Simulation summary

Calculations on cleavage of Al(CH3)2Cl* into Al(CH3)2* + Cl* on an Al3Ti(110) slab terminated by Al and pre-covered by 3.6 N(CH3)2 per nm² (1.4 nm² of surface per periodic cell) with optB88-vdW//rev-vdW-DF2 (remark: the same calculation in rev-vdW-DF2 missed its lab check on clean surfaces' barriers; an adsorbed state may be short-lived; the layer rearranges into a higher form than its reference, and a lower one may exist) yield an activation barrier from the adsorbed reactant of 0.36 eV.

With r²SCAN+rVV10//rev-vdW-DF2, we obtain for the reaction Rh(EtCp)(cod)* → Rh(cyclo[C(CHCH3)CHCHCHCH])(cod)* + H* on Rh(111) precovered with 10.2 H per nm² (1.57 nm² cell, cod: 1,5-cyclooctadiene) (remark: the same calculation in rev-vdW-DF2 missed its lab check on clean surfaces' barriers; the slab's lower magnetic state isn't used) an activation barrier from the adsorbed reactant of 0.27 eV and an energy of the transition state less that on the clean surface, both relative to the gas of 0.17 eV.

With r²SCAN+rVV10//rev-vdW-DF2, we obtain for the reaction Ni(iPr-amd)2* → Ni(iPr-amd)* + iPr-amd* on Ni/Si-terminated NiSi(111) precovered with 0.6 iPr-amd per nm² (1.54 nm² cell, iPr-amd: N,N'-diisopropylacetamidinate) (remark: the same calculation in rev-vdW-DF2 missed its lab check on clean surfaces' barriers; the surface itself rearranges; the layer rearranges into a higher form than its reference, and a lower one may exist; DFT didn't follow the whole path) an activation barrier from the adsorbed reactant of 1.27 eV and an energy of the transition state relative to the gas-phase reactant of -1.38 eV.

Calculations on cleavage of SiH2Cl2* into SiH2Cl* + Cl* on a TaSi2(10-12) slab terminated by Si and pre-covered by 3.9 N(CH3)2 per nm² (1.53 nm² of surface per periodic cell) with optB88-vdW//rev-vdW-DF2 (remark: the same calculation in rev-vdW-DF2 missed its lab check on clean surfaces' barriers; an adsorbed state may be short-lived; it may split as it lands; the layer rearranges into a higher form than its reference, and a lower one may exist; further bonds break past the saddle) yield an activation barrier from the adsorbed reactant of 0.96 eV.

Calculations on SiH3CH3(ads) → SiH2CH3(ads) + H(ads) on MoSi2(112) (tetragonal, Si termination, O precoverage 12.1 nm⁻²) (1.24 nm² of surface per periodic cell) with rev-vdW-DF2 (remark: this method missed its lab check on clean surfaces' barriers; the surface itself rearranges; the layer has a lower arrangement that the search missed; may include a further rebuilding of the surface) yield an activation barrier from the adsorbed reactant of 1.41 eV and a reverse activation barrier from the separately adsorbed products of 1.41 eV.

With rev-vdW-DF2, we obtain for the reaction CoCp(CO)2* → Co(cyclo[CCHCHCHCH])(CO)2* + H* on Si-terminated CoSi2(111) precovered with 6.1 I per nm² (1.49 nm² of surface per periodic cell) (remark: this method missed its lab check on clean surfaces' barriers; the layer rearranges into a higher form than its reference, and a lower one may exist; the search may have missed a lower arrangement of the layer) an activation barrier from the adsorbed reactant of 1.92 eV and an energy of the transition state relative to the gas-phase reactant of 1.40 eV.

Calculations on the elementary step HCOOH* → COOH* + H* on Mo(321) precovered with 2.4 cyclopentadienyl groups per nm² (1.67 nm² of surface per periodic cell) with rev-vdW-DF2 (remark: this method missed its lab check on clean surfaces' barriers; the layer has a lower arrangement that the search missed; the barrier may be far too high, as the path may not begin at the reactant's lowest pose) yield an activation barrier from the adsorbed reactant of 0.64 eV and a reverse activation barrier from the separately adsorbed products of 0.97 eV.

Calculations on the reaction Ir(MeCp)(cod)* → Ir(cyclo[CCH2CH2CHCHCH2CH2CH])(MeCp)* + H* on Ir(211) precovered with 1.1 (MeCp) per nm² (1.82 nm² cell, cod: 1,5-cyclooctadiene) with optB88-vdW//rev-vdW-DF2 (remark: the same calculation in rev-vdW-DF2 missed its lab check on clean surfaces' barriers; an adsorbate's ring lies on the surface, and has nearly left its metal) yield an activation barrier from the adsorbed reactant of 0.39 eV.